Calculated properties

## low-density amorphous structure of InGaZnO₄ at 4.75 grams per cubic centimetre, Ga atom (neighbours O at 1.85, 1.86, 2.02 and 2.09 Å; H at 1.72 Å; nearest metal Zn at 2.91 Å; 1.72 Å from the defect) at interstitial H (charge -1; as H on metal; nearest metals Ga at 1.7 Å, Zn at 1.7 Å, Zn at 3.4 Å, In at 3.6 Å and Zn at 3.6 Å)
HSE06 on r²SCAN geometries results
remark: such values missed their lab check; a learned potential made the glass; usually not the lowest form at this charge
C_Q(⁷¹Ga): -30.4 MHz
η_Q: 0.25